When ordered SbSBr0.5Cl0.5 [Pmn21, #31] is calculated with a calculation of effective masses (r2SCAN on HSE06+D3's structure, without spin-orbit coupling), the mh* along the lightest direction is 0.52 m_0, the effective hole mass mh* along the direction of largest mass is 1.17 m_0, the energy separation to the next band at the valence band maximum is 0.56 eV, the smallest splitting between the lowest and next conduction bands near the conduction band minimum is 0.00 eV and the smallest energy separation to the next band among states near the valence band maximum is 0.34 eV.
We ran a calculation of effective masses (r2SCAN on HSE06+D3's structure, without spin-orbit coupling) on Sb2S2ICl [Pmc21] and found that its mh* along the lightest direction is 1.26 m_0, its effective hole mass mh* along the direction of largest mass is 2.20 m_0, its energy separation to the next band at the valence band maximum is 0.34 eV, its smallest splitting between the lowest and next conduction bands near the conduction band minimum is 0.00 eV and its smallest energy separation to the next band among states near the valence band maximum is 0.00 eV.
We ran a calculation of effective masses (r2SCAN on HSE06+D3's structure, without spin-orbit coupling) on Lu2CBr2 [R-3m, #166] and found that its mh* along the lightest direction is 1.04 m_0, its effective hole mass mh* along the direction of largest mass is 10.12 m_0, its energy separation to the next band at the valence band maximum is 0.00 eV, its smallest splitting between the lowest and next conduction bands near the conduction band minimum is 3.41 eV and its smallest energy separation to the next band among states near the valence band maximum is 0.00 eV.
We ran r²SCAN on Cd2LaSbO6 [R-3, #148] and found that its mh* along the lightest direction is 1.96 m_0, its effective hole mass mh* along the direction of largest mass is 27.69 m_0, its m*_DOS,h is 6.41 m_0, its energy separation to the next band at the valence band maximum is 0.00 eV, its smallest energy separation to the next band among states near the valence band maximum is 0.00 eV and its depth of the highest opposite-spin valence state below the valence band maximum is 0.00 eV.
When ZrSe3 [P21/m] is calculated with a calculation of effective masses (r2SCAN on HSE06+D3's structure, without spin-orbit coupling), the mh* along the lightest direction is 0.20 m_0, the effective hole mass mh* along the direction of largest mass is 3.18 m_0, the m*_DOS,h is 1.29 m_0, the energy separation to the next band at the valence band maximum is 0.24 eV and the smallest energy separation to the next band among states near the valence band maximum is 0.17 eV.
When SnLiNaTeO6 [R3, #146] is calculated with a calculation of effective masses (r2SCAN on HSE06's structure, without spin-orbit coupling), the mh* along the lightest direction is 3.06 m_0, the effective hole mass mh* along the direction of largest mass is 6.56 m_0, the energy separation to the next band at the valence band maximum is 0.05 eV, the minimum vertical separation between the two lowest conduction bands near the CBM (r2SCAN) is 5.00 eV and the smallest energy separation to the next band among states near the valence band maximum is 0.00 eV.
We ran a calculation of effective masses (r2SCAN on HSE06's structure, without spin-orbit coupling) on CuBa2LiH6 [P4/mmm, #123] and found that its mh* along the lightest direction is 0.27 m_0, its effective hole mass mh* along the direction of largest mass is 0.91 m_0, its energy separation to the next band at the valence band maximum is 0.81 eV, its smallest splitting between the lowest and next conduction bands near the conduction band minimum is 0.03 eV, its smallest energy separation to the next band among states near the valence band maximum is 0.71 eV and its average effective mass of the heavier carrier (r2SCAN) is 0.55 m_0.
When BeLi4P2 [P-4m2, #115] is calculated with a calculation of effective masses (r2SCAN on HSE06's structure, without spin-orbit coupling), the mh* along the lightest direction is 0.35 m_0, the effective hole mass mh* along the direction of largest mass is 0.82 m_0, the energy separation to the next band at the valence band maximum is 1.54 eV, the smallest splitting between the lowest and next conduction bands near the conduction band minimum is 0.00 eV and the smallest energy separation to the next band among states near the valence band maximum is 0.00 eV.
We ran a calculation of effective masses (r2SCAN on HSE06+D3's structure, without spin-orbit coupling) on ordered Hg0.5Zn0.5I2 [P21/m, #11] and found that its mh* along the lightest direction is 0.67 m_0, its effective hole mass mh* along the direction of largest mass is 1.41 m_0, its energy separation to the next band at the valence band maximum is 0.02 eV, its smallest splitting between the lowest and next conduction bands near the conduction band minimum is 0.54 eV, its smallest energy separation to the next band among states near the valence band maximum is 0.00 eV and its energy separation between the CBM and the opposite-spin conduction band edge is 0.00 eV.
We ran a calculation of effective masses (r2SCAN on HSE06's structure, without spin-orbit coupling) on Li5Al3Si2P2 [I-4m2] and found that its mh* along the lightest direction is 0.36 m_0, its effective hole mass mh* along the direction of largest mass is 0.61 m_0, its energy separation to the next band at the valence band maximum is 0.00 eV, its smallest splitting between the lowest and next conduction bands near the conduction band minimum is 0.04 eV, its smallest energy separation to the next band among states near the valence band maximum is 0.00 eV and its energy separation between the CBM and the opposite-spin conduction band edge is 0.00 eV.
We ran r2SCAN+D4 on ordered ZrNI0.5Br0.5 [Pmm2, #25] and found that its mh* along the lightest direction is 0.20 m_0, its effective hole mass mh* along the direction of largest mass is 26.06 m_0, its energy separation to the next band at the valence band maximum is 0.28 eV and its electron effective mass averaged in the layer plane is 0.33 m_0.
We ran a calculation of effective masses (r2SCAN on HSE06's structure, without spin-orbit coupling) on Li2CaO2 [P-3m1] and found that its mh* along the lightest direction is 1.59 m_0, its effective hole mass mh* along the direction of largest mass is 2.88 m_0, its energy separation to the next band at the valence band maximum is 0.00 eV, its smallest splitting between the lowest and next conduction bands near the conduction band minimum is 2.60 eV and its smallest energy separation to the next band among states near the valence band maximum is 0.00 eV.
We ran a calculation of effective masses (r2SCAN on HSE06's structure, without spin-orbit coupling) on LiGaAs2O7 [C2] and found that its mh* along the lightest direction is 2.31 m_0, its effective hole mass mh* along the direction of largest mass is 11.63 m_0, its energy separation to the next band at the valence band maximum is 0.32 eV, its smallest splitting between the lowest and next conduction bands near the conduction band minimum is 3.66 eV and its smallest energy separation to the next band among states near the valence band maximum is 0.17 eV.
When ScGeTe3 [R-3, #148] is calculated with r2SCAN+D4, the mh* along the lightest direction is 0.30 m_0, the effective hole mass mh* along the direction of largest mass is 6.80 m_0, the energy separation to the next band at the valence band maximum is 0.00 eV and the Nv*K* (electrons) is 8.5.
When HfSe2S [P21/m, #11] is calculated with a calculation of effective masses (r2SCAN on HSE06+D3's structure, without spin-orbit coupling), the mh* along the lightest direction is 0.40 m_0, the effective hole mass mh* along the direction of largest mass is 8.47 m_0, the energy separation to the next band at the valence band maximum is 0.18 eV, the smallest splitting between the lowest and next conduction bands near the conduction band minimum is 0.12 eV, the smallest energy separation to the next band among states near the valence band maximum is 0.03 eV and the energy separation between the CBM and the opposite-spin conduction band edge is 0.00 eV.
When MoTaSe3Cl [P3m1, #156] is calculated with r2SCAN+D4, the mh* along the lightest direction is 1.43 m_0, the energy separation to the next band at the valence band maximum is 1.17 eV and the avg. intralayer hole eff. mass is 1.43 m_0.